Calculated properties

Crystal  Symmetry  System  Functional  Remark  Result
bare Si(100) in the p(2×2) buckled-dimer reconstruction  -  surface Si atom (bonded to 3 Si, and to C of the adsorbate; 0.3 Å below the adsorbate-free surface's top heavy atom; one of 2 alike) beside intact adsorbed phenol, adsorbed at a surface density of 0.85 × 10¹⁴ per cm²  r2SCAN on r2SCAN+rVV10 geometries  -  ground-state q_Bader(Si) 0.66 e; Bader charge of Si with the core hole (hole charge included) -0.81 e; range of initial-state Si 2p3/2 core-level shifts among like atoms (max − min) 0.25 eV
clean β-Si₃N₄(0001) surface  -  surface Si atom (bonded to 3 N, and to F of the adsorbate; 0.3 Å below the adsorbate-free surface's top heavy atom; one of 3 alike) beside reacted MoF6 (split into F3Mo (on N) and 3 × F (on Si)), adsorbed at a surface density of 0.67 × 10¹⁴ per cm²  r2SCAN on r2SCAN+rVV10 geometries  the surface is metastable, as it has a lower form; other products may be lower  ground-state q_Bader(Si) 3.09 e; Bader charge of Si with the core hole (hole charge included) 3.09 e; range of initial-state Si 2p3/2 core-level shifts among like atoms (max − min) 0.29 eV
monoclinic O₂Zr  P2₁/c  Si incorporated on the Zr sublattice paired with Ca incorporated on the Zr sublattice, charge -2, atom: Si with 4 O at 1.62 to 1.70 Å, part of the defect  r2SCAN meta-GGA  -  Si Bader charge q (ground state) 3.16 e
4H-CSi  -  Ge incorporated on the Si sublattice paired with B incorporated on the C sublattice, 4H polytype, charge -1, on the C site with 4 Si at 1.89 Å and the Si site with 4 C at 1.89 to 1.90 Å, atom: Si with 1 B at 1.90 Å and 3 C at 1.90 to 1.91 Å, 1.9 Å from the defect  r2SCAN meta-GGA  -  Si Bader charge q (ground state) 2.60 e; change in Si Bader charge relative to the perfect crystal -0.16 e